Computed values

1. PtCoO3 (Fddd, no. 70): r2SCAN+U calculated Eg 1.5 eV